First-principles data

Q: What does r2SCAN give for the (100) surface of NbCu3Po4 (P-43m) (remark: may be polar)?
A: The surface formation energy is 0.5 J m-2.

Q: What does r2SCAN give for Be8Ge7P16Ru(201) surface (P-4) (remark: may be polar)?
A: The surface formation energy is 1.2 J m-2.